Computed values

According to HSE06 ΔSCF on r2SCAN+rVV10 geometries, a surface Ge atom (bonded to 3 Ge, and to O of the adsorbate; 0.6 Å below the adsorbate-free surface's top heavy atom) beside intact adsorbed hexafluoroacetylacetone (enol) on Ge(100)-p(2×2) (clean, buckled dimers) (adsorbate coverage of 0.78 per nm²) (remark: its lab check passed, but had no case like this; a 3p hole stands in for the 3d one) has a BE(Ge 3d5/2) relative to E_vac of the surface prior to adsorption (single-line experimental calibration) of 34.55 eV and a Ge 3d5/2 BE shift from the substrate signal of 0.73 eV.